Crystal & Space group & Case & Functional & Remark & Result \\
\hline
Ag$_3$GeF$_7$ & R3m, no. 160 & uniaxially strained by +3% along [11$\bar{2}$0], zero transverse strain & DFT-PBEsol & doubtful & m$_h$* (harmonic average over directions) 3.399 m_0 \\
GdAgOS & P4/nmm, no. 129 & same cell size and shape as GdAgOSe & PBEsol+U+SOC & - & net spin moment 1.74 Bohr magnetons per atom \\